DFT results

DFT (PBEsol) gives a (0001)-oriented trigonal Ho₂O₃ surface (P3̄m1) (film 11.5 angstroms in thickness) (remark: not the ground state) an average distance from each atom to its closest neighbor of 2.254 Å, a distance between the top and bottom atomic planes of the slab of 9.918 Å and a shortest nearest-neighbor distance of 2.182 Å.

r2SCAN meta-GGA predicts that the (110) surface of Mg3Sc4Hf (P4/mmm) (4.5 Å film) has an average distance from each atom to its closest neighbor of 2.989 Å, a distance between the top and bottom atomic planes of the slab of 2.241 Å and a shortest nearest-neighbor distance of 2.896 Å.

HSE06 hybrid DFT gives a (010)-oriented orthorhombic Y₂SSe₂ surface (Immm) (film 11.2 angstroms in thickness) an average distance from each atom to its closest neighbor of 2.748 Å, a distance between the top and bottom atomic planes of the slab of 8.959 Å and a shortest nearest-neighbor distance of 2.721 Å.

r2SCAN meta-GGA predicts that a (001)-oriented orthorhombic Sn₂CuBa surface (Cmcm) (film 9.2 angstroms in thickness) has an average distance from each atom to its closest neighbor of 2.882 Å, a distance between the top and bottom atomic planes of the slab of 7.354 Å and a shortest nearest-neighbor distance of 2.584 Å.

r2SCAN meta-GGA gives a (100)-oriented tetragonal Ga₄YSr surface (I4̄m2) (film 6.3 angstroms in thickness) an average distance from each atom to its closest neighbor of 2.712 Å, a distance between the top and bottom atomic planes of the slab of 4.755 Å and a shortest nearest-neighbor distance of 2.459 Å.

r2SCAN meta-GGA gives a (112̄0)-oriented rhombohedral ZnCuPdCa surface (R3m) (film 8.5 angstroms in thickness) an average distance from each atom to its closest neighbor of 2.578 Å, a distance between the top and bottom atomic planes of the slab of 6.405 Å and a shortest nearest-neighbor distance of 2.469 Å.

r2SCAN meta-GGA predicts that a (112̄0)-oriented trigonal Ca₂SF₂ surface (P3̄m1) (film 9.7 angstroms in thickness) has an average distance from each atom to its closest neighbor of 2.381 Å, a distance between the top and bottom atomic planes of the slab of 8.054 Å and a shortest nearest-neighbor distance of 2.243 Å.

r2SCAN meta-GGA predicts that a (112̄0)-oriented rhombohedral InZnF₆ surface (R3̄) (film 7.9 angstroms in thickness) has an average distance from each atom to its closest neighbor of 1.909 Å, a distance between the top and bottom atomic planes of the slab of 8.679 Å and a shortest nearest-neighbor distance of 1.780 Å.

DFT (PBEsol) predicts that a (101)-cut slab of Al₃PtRu₂ (parent-cubic {310} orientation, thickness of about 11 Å, with replacement of the outermost aluminum by germanium) has an average distance from each atom to its closest neighbor of 2.525 Å, a vertical distance between the top and bottom atoms of 10.32 Å and a substituent–host nearest-neighbor distance in the film of 2.507 Å.

HSE06 hybrid DFT gives a (010)-oriented monoclinic AuScBaSe₃ surface (P2₁/m) (film 10.2 angstroms in thickness) an average distance from each atom to its closest neighbor of 2.649 Å, a distance between the top and bottom atomic planes of the slab of 10.62 Å and a shortest nearest-neighbor distance of 2.457 Å.

r2SCAN meta-GGA predicts that a (100)-oriented tetragonal Ta₅Ti₂ surface (I4/mmm) (film 8.2 angstroms in thickness) has an average distance from each atom to its closest neighbor of 2.757 Å, a distance between the top and bottom atomic planes of the slab of 6.455 Å and a shortest nearest-neighbor distance of 2.720 Å.

DFT (PBEsol) predicts that a (110)-cut slab of Pt₄Co₅ (parent-cubic {100} orientation, thickness of about 11 Å, with replacement of the outermost cobalt by nickel) has an average distance from each atom to its closest neighbor of 2.469 Å, a vertical distance between the top and bottom atoms of 9.027 Å and a substituent–host nearest-neighbor distance in the film of 2.416 Å.

DFT (PBEsol) predicts that a (010)-cut slab of ordered GaP₀.₅As₀.₅ (film thickness ca. 14 Å, Miller–Bravais indices {11-20} in the hexagonal parent, N substitution at the outermost As positions) has an average distance from each atom to its closest neighbor of 2.208 Å, a vertical distance between the top and bottom atoms of 11.74 Å and a substituent–host nearest-neighbor distance in the film of 1.714 Å.

r2SCAN meta-GGA predicts that a (101̄0)-oriented hexagonal FeMnAs surface (P6̄2m) (film 10.7 angstroms in thickness) has an average distance from each atom to its closest neighbor of 2.422 Å, a distance between the top and bottom atomic planes of the slab of 9.655 Å and a shortest nearest-neighbor distance of 2.331 Å.

r2SCAN meta-GGA predicts that a (110)-oriented tetragonal RhWV₂ surface (P4/mmm) (film 4.3 angstroms in thickness) has an average distance from each atom to its closest neighbor of 2.470 Å, a distance between the top and bottom atomic planes of the slab of 1.989 Å and a shortest nearest-neighbor distance of 2.465 Å.

DFT (PBEsol) predicts that the (11-20) surface of TlMnAsI6 (P312) (3.7 Å film) has an average distance from each atom to its closest neighbor of 2.700 Å, a distance between the top and bottom atomic planes of the slab of 3.534 Å and a shortest nearest-neighbor distance of 2.617 Å.